First-principles data

With HISS, we obtain for near-interface oxygen vacancy in a-La2O3/a-SiO2 (4.9 Å from interface 2 in a-La2O3, coordinated by 4 La) (remark: one site in one model; shallow levels aren't counted; the defect moves or rebonds away from this site; a lower structure may be missing) a most stable defect charge state with the Fermi energy at the amorphous La2O3 valence-band edge of 2 e and a thermodynamically stable charge state for EF at the a-La2O3 CBM of 0.00 e.